compound & system & functional & remark & result \\
\hline
cation-codoped polar orthorhombic HfO$_2$ containing Lu (12.5% of cation sites) and Nb (12.5% of cation sites) & zero pressure, one Hf$_{24}$Lu$_4$Nb$_4$O$_{64}$ SQS & r2SCAN & - & mean strain-clamped static permittivity, electronic plus ionic 23.9; ε$_a$ at fixed strain (static, long axis) 21.0; clamped static relative permittivity along b 26.2; ε$_{33}$^S (static, polar axis c) 24.5 \\
cation-codoped polar orthorhombic ZrO$_2$ containing In (3.12% of cation sites) and Ta (3.12% of cation sites) & zero pressure, one Zr$_{30}$InTaO$_{64}$ SQS & r2SCAN & - & mean strain-clamped static permittivity, electronic plus ionic 25.9; ε$_a$ at fixed strain (static, long axis) 21.9; clamped static relative permittivity along b 28.2; ε$_{33}$^S (static, polar axis c) 27.7 \\
monoclinic (P21/c) Hf$_{0.5}$Zr$_{0.5}$O$_2$ with Y on 3.12% and Sc on 3.12% of cation sites and compensating vacancies on 1.56% of O sites & zero pressure, one Hf$_{15}$Zr$_{15}$YScO$_{63}$ SQS & PBEsol & - & mean strain-clamped static permittivity, electronic plus ionic 19.1; smallest eigenvalue of the static ε$_r$ tensor at zero strain change 16.0; intermediate principal static dielectric constant (strain-clamped) 19.9; largest principal static ε$_r$ at constant strain 21.6 \\
Cd-doped monoclinic HfO$_2$ (P21/c) with Cd on 3.12% of cation sites and charge-compensating vacancies on 1.56% of O sites & zero pressure, one Hf$_{31}$CdO$_{63}$ SQS & r2SCAN & - & mean strain-clamped static permittivity, electronic plus ionic 17.5; smallest eigenvalue of the static ε$_r$ tensor at zero strain change 14.6; intermediate principal static dielectric constant (strain-clamped) 18.3; largest principal static ε$_r$ at constant strain 19.5 \\
polar orthorhombic (Pca21) ZrO$_2$ with Gd on 6.25% of the cation sites and compensating vacancies on 1.56% of the O sites & (111) film, biaxial strain ε = -1%, one quasi-random cation arrangement in a Zr$_{30}$Gd$_2$O$_{63}$ cell & LDA & not checked against measurements; the polar phase is strongly distorted & mean strain-clamped static permittivity, electronic plus ionic 38.8; ε$_{zz}$^S (static, z along the film normal) 34.8; orientationally averaged ε$_∞$ 5.42; ε$_a$ at fixed strain (static, long axis) 21.8; clamped static relative permittivity along b 31.1; ε$_{33}$^S (static, polar axis c) 63.5 \\
Ce-doped polar orthorhombic HfO$_2$ (Pca2₁) with Ce on 18.8% of cation sites & zero pressure, one Hf$_{26}$Ce$_6$O$_{64}$ SQS & LDA & - & mean strain-clamped static permittivity, electronic plus ionic 25.5; ε$_a$ at fixed strain (static, long axis) 22.1; clamped static relative permittivity along b 26.6; ε$_{33}$^S (static, polar axis c) 27.8 \\
Hf$_{0.5}$Zr$_{0.5}$O$_2$ in the tetragonal P42/nmc structure with Co replacing 9.38% of the cations, charge-balanced by vacancies on 4.69% of the O sites & zero pressure, one Zr$_{15}$Hf$_{14}$Co$_3$O$_{61}$ SQS & r2SCAN+rVV10 & this method missed its lab check; the tetragonal cell is distorted, and is tetragonal only on average & mean strain-clamped static permittivity, electronic plus ionic 31.1; smallest eigenvalue of the static ε$_r$ tensor at zero strain change 22.4; intermediate principal static dielectric constant (strain-clamped) 31.3; largest principal static ε$_r$ at constant strain 39.6 \\
La,Y-codoped t-ZrO$_2$ (P42/nmc) with 3.12% La and 3.12% Y on the cation sublattice and 1.56% of O sites vacant for charge compensation & zero pressure, one Zr$_{30}$LaYO$_{63}$ SQS & PBEsol & the same calculation in r2SCAN+rVV10 missed its lab check & mean strain-clamped static permittivity, electronic plus ionic 50.0; smallest eigenvalue of the static ε$_r$ tensor at zero strain change 22.6; intermediate principal static dielectric constant (strain-clamped) 56.9; largest principal static ε$_r$ at constant strain 70.6 \\
Ba-doped monoclinic Hf$_{0.5}$Zr$_{0.5}$O$_2$ (P21/c) with Ba on 6.25% of cation sites and charge-compensating vacancies on 3.12% of O sites & Hf$_{15}$Zr$_{15}$Ba$_2$O$_{62}$ SQS supercell, one configuration, matched to the polar phase's (001) plane at +2% biaxial strain, own lowest-energy orientation & r2SCAN+rVV10 & not checked against measurements & mean strain-clamped static permittivity, electronic plus ionic 18.7; strain-clamped static permittivity along the film normal, with both the long axis and the twofold axis in the plane of the film 20.6; orientationally averaged ε$_∞$ 4.66; smallest eigenvalue of the static ε$_r$ tensor at zero strain change 16.0; intermediate principal static dielectric constant (strain-clamped) 19.2; largest principal static ε$_r$ at constant strain 20.8 \\
tetragonal (P42/nmc) Hf0.5Zr0.5O2 with La on 6.25% of the cation sites and compensating vacancies on 1.56% of the O sites & clamped to the polar phase's (111) plane at +1% biaxial strain, in its own lowest orientation, one quasi-random Hf15Zr15La2O63 cell & PBEsol & the same calculation in r2SCAN+rVV10 missed its lab check; the tetragonal cell is distorted, and is tetragonal only on average & mean strain-clamped static permittivity, electronic plus ionic 36.2; strain-clamped static relative permittivity normal to the film, c axis at about 55° to the normal 29.8; smallest eigenvalue of the static ε$_r$ tensor at zero strain change 22.4; intermediate principal static dielectric constant (strain-clamped) 35.6; largest principal static ε$_r$ at constant strain 50.7 \\
m-phase HfO$_2$ (P21/c) with a titanium content of 12.5% of all cations & Hf$_{28}$Ti$_4$O$_{64}$ SQS supercell, one configuration, matched to the polar phase's (001) plane at +2% biaxial strain, own lowest-energy orientation & PBEsol & not checked against measurements & mean strain-clamped static permittivity, electronic plus ionic 20.4; strain-clamped static permittivity along the film normal, with both the long axis and the twofold axis in the plane of the film 24.0; orientationally averaged ε$_∞$ 5.22; smallest eigenvalue of the static ε$_r$ tensor at zero strain change 16.4; intermediate principal static dielectric constant (strain-clamped) 20.7; largest principal static ε$_r$ at constant strain 24.1 \\
monoclinic P21/c-phase HfO$_2$ containing Si on 6.25% of the cation sites, with the dopants filling one cation plane and then the adjacent one, normal to the polar phase's c axis & fully relaxed Hf$_{30}$Si$_2$O$_{64}$ supercell & r2SCAN & - & mean strain-clamped static permittivity, electronic plus ionic 17.2; smallest eigenvalue of the static ε$_r$ tensor at zero strain change 14.5; intermediate principal static dielectric constant (strain-clamped) 17.3; largest principal static ε$_r$ at constant strain 19.9 \\
polar orthorhombic (Pca21) Hf$_{0.5}$Zr$_{0.5}$O$_2$ with Al on 6.25% of the cation sites and compensating vacancies on 1.56% of the O sites & (001) film, biaxial strain ε = -2%, one quasi-random cation arrangement in a Hf$_{15}$Zr$_{15}$Al$_2$O$_{63}$ cell & PBEsol & not checked against measurements & mean strain-clamped static permittivity, electronic plus ionic 24.4; ε$_{zz}$^S (static, z along the film normal) 28.4; orientationally averaged ε$_∞$ 5.23; ε$_a$ at fixed strain (static, long axis) 20.4; clamped static relative permittivity along b 24.3; ε$_{33}$^S (static, polar axis c) 28.4 \\
ZrO$_2$ in the tetragonal P42/nmc structure with Ca replacing 3.12% of the cations, charge-balanced by vacancies on 1.56% of the O sites & Zr$_{31}$CaO$_{63}$ SQS supercell, one configuration, matched to the polar phase's (001) plane at -1% biaxial strain, own lowest-energy orientation & PBEsol & the same calculation in r2SCAN+rVV10 missed its lab check & mean strain-clamped static permittivity, electronic plus ionic 46.0; out-of-plane static permittivity at fixed strain, fourfold axis in plane 61.4; smallest eigenvalue of the static ε$_r$ tensor at zero strain change 20.8; intermediate principal static dielectric constant (strain-clamped) 54.2; largest principal static ε$_r$ at constant strain 62.9 \\
lanthanum and fluorine co-doped monoclinic HfO$_2$ (P21/c) with cation-site and anion-site dopant fractions of 6.25% and 3.12% respectively & zero pressure, one Hf$_{30}$La$_2$O$_{62}$F$_2$ SQS & LDA & - & mean strain-clamped static permittivity, electronic plus ionic 18.0; smallest eigenvalue of the static ε$_r$ tensor at zero strain change 15.0; intermediate principal static dielectric constant (strain-clamped) 18.5; largest principal static ε$_r$ at constant strain 20.4 \\
monoclinic Hf$_{0.5}$Zr$_{0.5}$O$_2$, space group P21/c & Hf$_{16}$Zr$_{16}$O$_{64}$ SQS supercell, one configuration, matched to the polar phase's (011) plane at -1% biaxial strain, own lowest-energy orientation & LDA & not checked against measurements & mean strain-clamped static permittivity, electronic plus ionic 21.2; static permittivity normal to the film (at fixed strain, with its long axis at about 45° to the film's normal, its twofold axis in the film's plane and the normal within its acute angle) 18.7; orientationally averaged ε$_∞$ 5.13; smallest eigenvalue of the static ε$_r$ tensor at zero strain change 16.2; intermediate principal static dielectric constant (strain-clamped) 22.0; largest principal static ε$_r$ at constant strain 25.6 \\
perovskite compound KNbO$_3$ & 0% biaxially strained (001) film, R3m structure, pseudo-cubic axes a ≤ b, single-domain fixed-strain response at 0 K & LDA & the same calculation in r2SCAN+rVV10 missed its lab check; the cell is polar, so this may be a frozen ferroelectric's response & mean static dielectric constant ε$_0$ 78.9; through-thickness static relative permittivity 77.3; static dielectric constant along a 79.8; static dielectric constant along b 79.8; c-axis static κ 77.3 \\
polar orthorhombic (Pca21) HfO2 with Y on 6.25% of the cation sites and Nb on 6.25% of the cation sites & stress-free, one quasi-random Hf28Y2Nb2O64 cell & r2SCAN & - & mean strain-clamped static permittivity, electronic plus ionic 23.0; ε$_a$ at fixed strain (static, long axis) 20.2; clamped static relative permittivity along b 25.2; ε$_{33}$^S (static, polar axis c) 23.5 \\
Hf$_{0.5}$Zr$_{0.5}$O$_2$ in the tetragonal P42/nmc structure with Gd replacing 6.25% of the cations, charge-balanced by vacancies on 1.56% of the O sites & Hf$_{15}$Zr$_{15}$Gd$_2$O$_{63}$ SQS supercell, one configuration, matched to the polar phase's (111) plane at +2% biaxial strain, own lowest-energy orientation & PBEsol & the same calculation in r2SCAN+rVV10 missed its lab check; the tetragonal cell is distorted, and is tetragonal only on average & mean strain-clamped static permittivity, electronic plus ionic 35.3; strain-clamped static relative permittivity normal to the film, c axis at about 55° to the normal 35.8; smallest eigenvalue of the static ε$_r$ tensor at zero strain change 21.2; intermediate principal static dielectric constant (strain-clamped) 35.8; largest principal static ε$_r$ at constant strain 48.9 \\
tetragonal (P42/nmc) Hf$_{0.5}$Zr$_{0.5}$O$_2$ co-doped with 3.12 at.% In and 3.12 at.% Ta (cation basis) & zero pressure, one Hf$_{15}$Zr$_{15}$InTaO$_{64}$ SQS & r2SCAN+rVV10 & this method missed its lab check; the cell is held, and may deform if free & mean strain-clamped static permittivity, electronic plus ionic 74.0; smallest eigenvalue of the static ε$_r$ tensor at zero strain change 17.7; intermediate principal static dielectric constant (strain-clamped) 95.6; largest principal static ε$_r$ at constant strain 108.7 \\
In-doped anatase TiO$_2$ with 2 In on the Ti sublattice and 2 Li at interstitial sites per 8 f.u. & most stable ordering identified (P1), optimized at zero stress, undistorted anatase axes labeled so that a ≤ b, single-domain state at 0 K and fixed strain & PBEsol & the same calculation in r2SCAN+rVV10 missed its lab check & mean static dielectric constant ε$_0$ 27.9; static dielectric constant along a 39.0; static dielectric constant along b 23.7; c-axis static κ 20.9 \\
Y,Gd-codoped t-HfO$_2$ (P42/nmc) with 3.12% Y and 3.12% Gd on the cation sublattice and 1.56% of O sites vacant for charge compensation & zero pressure, one Hf$_{30}$YGdO$_{63}$ SQS & LDA & the same calculation in r2SCAN+rVV10 missed its lab check; functionals disagree widely & mean strain-clamped static permittivity, electronic plus ionic 42.3; smallest eigenvalue of the static ε$_r$ tensor at zero strain change 21.8; intermediate principal static dielectric constant (strain-clamped) 48.7; largest principal static ε$_r$ at constant strain 56.3 \\
cation-codoped polar orthorhombic Hf$_{0.5}$Zr$_{0.5}$O$_2$ containing Y (6.25% of cation sites) and Ta (6.25% of cation sites) & (001) film, biaxial strain ε = +2%, one quasi-random cation arrangement in a Hf$_{14}$Zr$_{14}$Y$_2$Ta$_2$O$_{64}$ cell & LDA & not checked against measurements & mean strain-clamped static permittivity, electronic plus ionic 25.6; ε$_{zz}$^S (static, z along the film normal) 25.2; orientationally averaged ε$_∞$ 5.34; ε$_a$ at fixed strain (static, long axis) 22.0; clamped static relative permittivity along b 29.4; ε$_{33}$^S (static, polar axis c) 25.2 \\
(110)-oriented SrTiO$_3$/LaAlO$_3$ perovskite superlattice & 2 and 2 cation planes in turn, stress-free, space group P2/m, pseudocubic axes a ≤ b, single domain at 0 K and fixed strain & r2SCAN+rVV10 with PBEsol's Born charges and ε∞ & this method missed its lab check; omits the quantum motion that keeps real SrTiO3 non-polar & mean static dielectric constant ε$_0$ 48.4; out-of-plane static relative permittivity 47.1; static dielectric constant along a 43.4; static dielectric constant along b 43.3; c-axis static κ 58.4 \\